Calculated properties

optB88-vdW run on trigonal Ta10Ge7 (tantalum germanide) [P-31m] (remark: doubtful: it includes the strain energy of another functional's geometry) finished: E_form = -0.16 eV per atom
DFT-PBEsol run on kapellasite (Cl2Cu3H6O6Zn), substitutional Ag impurity at the Cu site (Ag_Cu), substituted fraction x = 1/6 (remark: doubtful: the moment doesn't fit the electron count, so bands are partly filled on this k-mesh) finished: total spin magnetic moment of the cell = 5.853 Bohr magnetons, largest single-site spin moment (m_max) = 0.632 Bohr magnetons
DFT-PBEsol run on tetragonal intermetallic Pd4Ni5 [I4/mmm], (110) face, 11.0 Å thick layer finished: mean NN distance = 2.452 angstrom, slab thickness between the outermost nuclei = 9.057 angstrom, closest atom–atom distance = 2.386 angstrom
LC-ωPBE run on cubic Ca4Al6O13 (calcium aluminum oxide) [I-43m] finished: computed largest gap near E_F = 10.97 eV, computed HOMO-LUMO gap = 10.97 eV
hybrid DFT (HSE06) run on monoclinic Fr2Zn2Te3 (francium zinc telluride) [C2/m], (010) face, 4.5 Å thick layer (remark: doubtful: the cells may differ in a second way, such as a distortion that only some of them made, so their differences needn't come from the stated change) finished: computed E_g = 2.76 eV
DFT (r2SCAN) run on tetragonal intermetallic HfTiZnGa [I-4m2], (100) face, 8.2 Å thick layer finished: γ_surf = 1.77 J m-2
r2SCAN+rVV10 run on orthorhombic As2Ni4Sb2Zr3 [Fmm2], neutral As-site vacancy (V_As), 33-atom host supercell finished: largest single-site spin moment (m_max) = 0.121 Bohr magnetons
DFT (r2SCAN) run on Ta2Mo3CrC6 [P3m1], neutral C interstitial, 48-atom cell finished: electronic density of states near the Fermi level (within about 0.4 eV) = 0.338 states/eV per atom
OFR2 run on tetragonal LaPd4P2 (lanthanum palladium phosphide) [P42/mnm], substitutional Te impurity at the P site (Te_P), substituted fraction x = 1/8 finished: electronic density of states near the Fermi level (within about 0.4 eV) = 0.630 states/eV per atom
DFT (r2SCAN) run on tetragonal intermetallic FeZn2 [I4/mmm], (110) face, 7.3 Å thick layer finished: mean NN distance = 2.548 angstrom, slab thickness between the outermost nuclei = 5.622 angstrom, closest atom–atom distance = 2.457 angstrom
r2SCAN+SOC run on La4Ti3O12 [R-3], Ba substituting for La (6-fold site), 1 in 12 (remark: doubtful: it includes the strain energy of another functional's geometry) finished: energy of substitution = 4.30 eV
DFT (r2SCAN) run on BaSrRhO3 [C2/m], (100) surface, 6.5 Å film finished: mean NN distance = 2.238 angstrom, slab thickness between the outermost nuclei = 4.164 angstrom, closest atom–atom distance = 1.931 angstrom